Computed values

According to transition-state theory on r2SCAN+rVV10, the reaction HCOOH → O2CH* + H* (by O-H scission) on bare Ru(0001) (1.01 nm² cell, gas at 10 Pa) (remark: this method missed its lab check on sticking probabilities; assumes that the H is carried off; with estimated vibrations) has a log10 of the net rate per site in s⁻¹, ignoring competing reactions (150 °C) of 4.6, a log10 of the net rate per site in s⁻¹, ignoring competing reactions (250 °C) of 4.5, a log10 of the net rate per site in s⁻¹, ignoring competing reactions (350 °C) of 4.5 and a log10 of the net rate per site in s⁻¹, ignoring competing reactions (450 °C) of 4.5.

At the transition-state theory on r2SCAN+rVV10 level, the reaction O-H* + RuO4 → O-RuO3(OH)* at a full inhibitor layer of butyl(dimethylamino)dimethylsilane (bound by SiMe2(nBu)(NMe2) + H* → SiC6H15* + C2H7N; 2.1 per nm²), less one molecule per cell, on amorphous SiO2 surface bearing 4.1 OH groups per nm² (1.45 nm² cell, gas at 10 Pa) (remark: not checked against measurements; one patch of a glass that a learned potential made; the product can fall back, so it assumes a further step that takes 1 s; the slab has a lower form; with estimated vibrations) shows a log10 of the net rate per site in s⁻¹, ignoring competing reactions (150 °C) of -22.7, a log10 of the net rate per site in s⁻¹, ignoring competing reactions (250 °C) of -20.7 and a log10 of the net rate per site in s⁻¹, ignoring competing reactions (350 °C) of -19.3.

At the transition-state theory on r2SCAN+rVV10 level, the reaction [C4H4N]* + HfCp(NMe2)3 → NMe2* + [C4H4N]Hf(C5H5)(NMe2)2 (HfCp(NMe2)3 = (cyclopentadienyl)tris(dimethylamido)hafnium) at a full inhibitor layer of pyrrole (bound by pyrrole + OH* → C4H4N* + H2O; 3.3 per nm²) on amorphous HfO2 surface bearing 6.7 OH groups per nm² (1.19 nm² cell, gas at 10 Pa) (remark: not checked against measurements; an unconfirmed saddle; one patch of a glass that a learned potential made; with estimated vibrations) shows a log10 of the net rate per site in s⁻¹, ignoring competing reactions (150 °C) of -10.7, a log10 of the net rate per site in s⁻¹, ignoring competing reactions (250 °C) of -9.8 and a log10 of the net rate per site in s⁻¹, ignoring competing reactions (350 °C) of -9.1.

According to transition-state theory on r2SCAN+rVV10, the reaction Ru(chd)(CO)3 → RuC9H8O3(NH2)* (in which the surface's Si-N bond parts, with what it took from the surface in brackets; Ru(chd)(CO)3 = tricarbonyl(1,3-cyclohexadiene)ruthenium) at a full inhibitor layer of acetic acid (bound by AcOH + NH2* → C2H3O2* + NH3; 4.3 per nm²), less one molecule per cell, on amorphous Si3N4 film surface with NH2 and NH site densities of 4.3 and 4.3 nm⁻², respectively (1.16 nm² cell, gas at 10 Pa) (remark: not checked against measurements; its edge-sharing tetrahedra may be unusually reactive; one patch of a glass that a learned potential made; the product can fall back, so it assumes a further step that takes 1 s; the slab has a lower form; with estimated vibrations) has a log10 of the net rate per site in s⁻¹, ignoring competing reactions (150 °C) of -11.0, a log10 of the net rate per site in s⁻¹, ignoring competing reactions (250 °C) of -9.6 and a log10 of the net rate per site in s⁻¹, ignoring competing reactions (350 °C) of -9.2.

At the transition-state theory on optB88-vdW//r2SCAN+rVV10 level, the reaction Ru(dmbd)(CO)3 → Ru(CO)3* + dmbd* (Ru(dmbd)(CO)3 = tricarbonyl(2,3-dimethylbutadiene)ruthenium) at a full inhibitor layer of butanal (bound by butanal → C4H7O* + ½ H2; 5.6 per nm²) on clean TiN(100) (1.78 nm² cell, gas at 10 Pa) (remark: not checked against measurements; from a constrained structure, not a true saddle; the final products' energy is unknown; the inhibitors move aside, over an unknown barrier; with estimated vibrations) shows a log10 of the net rate per site in s⁻¹, ignoring competing reactions (150 °C) of -59.6, a log10 of the net rate per site in s⁻¹, ignoring competing reactions (250 °C) of -48.9 and a log10 of the net rate per site in s⁻¹, ignoring competing reactions (350 °C) of -41.6.

According to transition-state theory on rev-vdW-DF2//r2SCAN+rVV10, the reaction Hf(MeCp)2Me2 → HfC13H15* + H* + H* + CH3* (in which further bonds part too; Hf(MeCp)2Me2 = dimethylbis(methylcyclopentadienyl)hafnium) on bare (110) face of tungsten (1.13 nm² cell, gas at 10 Pa) (remark: this method missed its lab check on sticking probabilities; a higher saddle may lie on the way; crowded by its periodic images; other bonds change too; the adsorbed molecule has a nearly broken bond; with estimated vibrations) has a log10 of the net rate per site in s⁻¹, ignoring competing reactions (150 °C) of 4.1, a log10 of the net rate per site in s⁻¹, ignoring competing reactions (250 °C) of 4.1, a log10 of the net rate per site in s⁻¹, ignoring competing reactions (350 °C) of 4.0 and a log10 of the net rate per site in s⁻¹, ignoring competing reactions (450 °C) of 4.0.

At the transition-state theory on optB88-vdW//r2SCAN+rVV10 level, the reaction RuCpEt(CO)2 → Ru(C5H5)Et(CO)* + CO* (RuCpEt(CO)2 = dicarbonyl(cyclopentadienyl)(ethyl)ruthenium) on bare Cu(111) (0.88 nm² cell, gas at 10 Pa) (remark: r2SCAN+rVV10 missed its lab check on sticking probabilities; the product can fall back, so it assumes a further step that takes 1 s) shows a log10 of the net rate per site in s⁻¹, ignoring competing reactions (150 °C) of -6.6, a log10 of the net rate per site in s⁻¹, ignoring competing reactions (250 °C) of -8.0, a log10 of the net rate per site in s⁻¹, ignoring competing reactions (350 °C) of -8.9 and a log10 of the net rate per site in s⁻¹, ignoring competing reactions (450 °C) of -9.6.

At the transition-state theory on r2SCAN+rVV10 level, the reaction MoO2Cl2 → MoO2Cl* + Cl* at a full inhibitor layer of benzaldehyde (bound by benzaldehyde → C7H5O* + ½ H2; 2.0 per nm²) on bare (110) face of molybdenum (1.54 nm² cell, gas at 10 Pa) (remark: not checked against measurements; the inhibitors move aside, over an unknown barrier; the product can fall back, so it assumes a further step that takes 1 s; with estimated vibrations) shows a log10 of the net rate per site in s⁻¹, ignoring competing reactions (250 °C) of -11.9, a log10 of the net rate per site in s⁻¹, ignoring competing reactions (400 °C) of -9.3 and a log10 of the net rate per site in s⁻¹, ignoring competing reactions (550 °C) of -7.6.

At the transition-state theory on r2SCAN+rVV10 level, the reaction O-H* + MoO2Cl2 → O-MoO2Cl* + HCl at a full inhibitor layer of CF3COOH (bound by CF3COOH + OH* → C2O2F3* + H2O; 3.6 per nm²) on amorphous Al2O3 surface bearing 7.2 OH groups per nm² (1.11 nm² cell, gas at 10 Pa) (remark: not checked against measurements; an unconfirmed saddle; one patch of a glass that a learned potential made; other bonds change too; the slab has a lower form; with estimated vibrations) shows a log10 of the net rate per site in s⁻¹, ignoring competing reactions (250 °C) of -7.0, a log10 of the net rate per site in s⁻¹, ignoring competing reactions (400 °C) of -5.6 and a log10 of the net rate per site in s⁻¹, ignoring competing reactions (550 °C) of -4.7.

According to transition-state theory on r2SCAN+rVV10, the reaction O-H* + Mo(NtBu)2(NMe2)2 → O-Mo(NtBu)(NHtBu)(NMe2)2* (Mo(NtBu)2(NMe2)2 = bis(tert-butylimido)bis(dimethylamido)molybdenum) on amorphous TiO2 surface bearing 4.1 OH groups per nm² (1.46 nm² cell, gas at 10 Pa) (remark: this method missed its lab check on sticking probabilities; one patch of a glass that a learned potential made; the product can fall back, so it assumes a further step that takes 1 s) has a log10 of the net rate per site in s⁻¹, ignoring competing reactions (150 °C) of 4.2, a log10 of the net rate per site in s⁻¹, ignoring competing reactions (250 °C) of 2.2, a log10 of the net rate per site in s⁻¹, ignoring competing reactions (350 °C) of -1.2 and a log10 of the net rate per site in s⁻¹, ignoring competing reactions (450 °C) of -3.7.

According to transition-state theory on optB88-vdW//r2SCAN+rVV10, the reaction Mo(cht)(CO)3 → Mo(cht)(CO)2* + CO (Mo(cht)(CO)3 = tricarbonyl(cycloheptatriene)molybdenum) on AlN(0001) slab in which three of every four top aluminum atoms carry NH2 and the fourth carries NH3 (1.00 nm² cell, gas at 10 Pa) (remark: r2SCAN+rVV10 missed its lab check on sticking probabilities; the polar slab has an unscreened field) has a log10 of the net rate per site in s⁻¹, ignoring competing reactions (150 °C) of -12.2, a log10 of the net rate per site in s⁻¹, ignoring competing reactions (250 °C) of -10.1, a log10 of the net rate per site in s⁻¹, ignoring competing reactions (350 °C) of -8.6 and a log10 of the net rate per site in s⁻¹, ignoring competing reactions (450 °C) of -7.5.